DFT results

According to DFT (PBEsol), orthorhombic InBiO4 (indium bismuth oxide) (#63) (on the lattice of InVO4) has a N(E) within ~0.4 eV of EF of 0.168 states/eV per atom.
At the MGGAC level, V2Ni3Zn (P4/mmm) shows a N(E) within ~0.4 eV of EF of 0.760 states/eV per atom.
At the rev-vdW-DF2 level, monoclinic Lu2Br5 (lutetium bromide) (#11) (+3% uniaxial strain along [010]) (remark: doubtful: the average over energy may be far from the value at the Fermi level itself, and can even change the other way) shows a N(E) within ~0.4 eV of EF of 0.371 states/eV per atom.
According to r2SCAN+rVV10, La12NiAuIn4 (P-62m) has a N(E) within ~0.4 eV of EF of 1.071 states/eV per atom.
According to MS2, W3GaC2 (P63/mmc) (at 12 GPa) has a N(E) within ~0.4 eV of EF of 0.587 states/eV per atom.
According to r2SCAN+rVV10, rhombohedral intermetallic Nb6V7 (#166) has a N(E) within ~0.4 eV of EF of 1.009 states/eV per atom.
At the r2SCAN meta-GGA level, trigonal TaWZr2S8 (tantalum tungsten zirconium sulfide) (#156) shows a N(E) within ~0.4 eV of EF of 0.316 states/eV per atom.
According to HSE06 hybrid DFT, hexagonal intermetallic PtAg15 (#187) has a N(E) within ~0.4 eV of EF of 0.252 states/eV per atom.